TiMoN2 (P-6), +0.8% (0001) biaxial strain | r2SCAN | cell length a 5.118 angstrom | unit cell dimension c 5.641 angstrom | calculated density 6.689 g cm⁻³ | nearest-neighbor distance averaged over all atoms 2.017 angstrom | min. Ti–1NN distance 1.962 angstrom | maximum distance from Ti to its first-shell neighbors 2.134 angstrom